Within r2SCAN, the N_i defect in ordered Hf0.5Zr0.5O2 (Pc) (net spin 0 μB at charge -1 and 1 μB at charge -2) (remark: one charge is never the lowest (negative U); the host also self-traps holes; such energies were too low in their lab check) is found to have a photon energy of vertical emission on hole capture at charge -2, if radiative of 0.64 eV.
Within r2SCAN-D4//ωB97X-D3(BJ), gaseous Co(MeCp)(chd)⁻ (doublet, anion of: (1,3-cyclohexadiene)(methylcyclopentadienyl)cobalt) is found to have an electronic spin-state splitting E_quartet − E_doublet of 0.61 eV.
A surface O atom (bonded to Si, and to Sb of the adsorbate; 0.4 Å below the adsorbate-free surface's top heavy atom) beside the adsorbed product of the step O-Sb(OEt)2* + Se(SiMe3)2 → O-Sb(OEt)(Se(SiMe3))* + SiMe3(OEt) (earlier: Sb(OEt)3 binds at O-H and loses OEt as EtOH) on (101) surface of α-cristobalite SiO2 with a single-silanol density of 4.9 nm⁻² (coverage 0.61 per nm²) was studied in r2SCAN on r2SCAN+rVV10 geometries (remark: the product may have lower forms), where its ground-state QTAIM charge of O equals -1.47 e.
Within r2SCAN+rVV10, layered hexagonal AlN co-doped with 16.7 cat% Zn and 16.7 cat% Ti, held flat (clamped to the wurtzite phase's (0001) plane at -1% biaxial strain, one quasi-random Al32Zn8Ti8N48 cell) is found to have an effective CN of N of 3.4 and an average bond distance of N to its bonded neighbors of 1.831 angstrom.